SevenNet-l3i5 (machine-learned potential) run on tetragonal CoAgCaAs2 (space group I-4m2), (001) in-plane biaxial strain of -0.5% finished: total energy per atom referenced to zero strain = 0.226 meV/atom, average in-plane stress (tensile positive) = -0.385 GPa
PBE+D3(BJ) run on trigonal Hf2SSe2Te (space group P3m1), +3.38% shear, axes [11-20] and [0001] finished: total energy per atom referenced to zero strain = 1.211 meV/atom, shear stress τ = 0.467 GPa
PET-OMat-S+D3(BJ) (machine-learned potential) run on Se (space group P3121), +3% biaxial strain in the (0001) plane, other dimensions held finished: total energy per atom referenced to zero strain = 5.671 meV/atom, average in-plane stress (tensile positive) = 1.069 GPa
DFT (PBE) run on MoZrS4, free-standing 2D crystal, +3.6% equibiaxial in-plane strain finished: total energy per atom referenced to zero strain = 32.06 meV/atom, average in-plane stress (tensile positive) = 4.013 N/m
PET-MAD-S 1.6 (machine-learned potential) run on monoclinic NiPdCo2Ge4 (space group Pm), under biaxial strain of +1.5% in the (001) plane, other dimensions fixed finished: total energy per atom referenced to zero strain = 8.421 meV/atom, average in-plane stress (tensile positive) = 4.630 GPa
PET-OMat-S (machine-learned potential) run on MoWSe4, free-standing 2D crystal, +3% equibiaxial in-plane strain finished: total energy per atom referenced to zero strain = 22.28 meV/atom, average in-plane stress (tensile positive) = 3.600 N/m
DFT (PBE) run on monoclinic V2GaAlSe8 (space group C2), (001) in-plane biaxial strain of -1.5% (remark: doubtful: it includes the strain energy of another functional's geometry) finished: total energy per atom referenced to zero strain = 9.470 meV/atom
GFN1-xTB (tight binding) run on Ni4GeSi3 (space group Pm), +3% biaxial strain in the (001) plane, other dimensions held (remark: doubtful: it relaxed to a cell whose proportions differ from the given one's by over 8%) finished: total energy per atom referenced to zero strain = 16.06 meV/atom, average in-plane stress (tensile positive) = 5.338 GPa
PET-OMat-S (machine-learned potential) run on orthorhombic Mo2W (space group Fmmm), +3.6% shear, axes [100] and [001] finished: total energy per atom referenced to zero strain = 6.967 meV/atom, shear stress τ = 3.920 GPa
EAM (force field) run on orthorhombic MoW2 (space group Fmmm), uniaxial strain ε = +1.5% along [010] finished: total energy per atom referenced to zero strain = 4.122 meV/atom, tension-positive uniaxial stress = 5.571 GPa
PET-MAD-S 1.6 (machine-learned potential) run on niccolite (NiAs), uniaxial strain ε = +0.75% along [11-20] finished: total energy per atom referenced to zero strain = 0.330 meV/atom, tension-positive uniaxial stress = 1.061 GPa
DFT (PBEsol) run on orthorhombic PbIn2P2 (space group Cmcm), uniaxial strain ∥ [100]: +1.6%, transverse dimensions constant finished: total energy per atom referenced to zero strain = 2.284 meV/atom, tension-positive uniaxial stress = 1.970 GPa
MACE-MPA-0 (machine-learned potential) run on tetragonal Bi2MnCa (space group P4/nmm), (100) in-plane biaxial strain of +1.2% finished: total energy per atom referenced to zero strain = 1.619 meV/atom, average in-plane stress (tensile positive) = 0.755 GPa
CHGNet 0.3.0+D3(BJ) (machine-learned potential) run on monoclinic K6Si2O7 (space group P2_1/c), (100) in-plane biaxial strain of +4.5% finished: total energy per atom referenced to zero strain = 13.91 meV/atom, average in-plane stress (tensile positive) = 2.813 GPa
DFT (LDA) run on monoclinic Co2PtPdO4 (space group C2/m), under biaxial strain of +2% in the (010) plane, other dimensions fixed (remark: doubtful) finished: total energy per atom referenced to zero strain = 15.32 meV/atom
DFT (r2SCAN) run on Cd4SeTe3 (space group Pmm2), -3% biaxial strain in the (100) plane (remark: doubtful) finished: total energy per atom referenced to zero strain = 13.55 meV/atom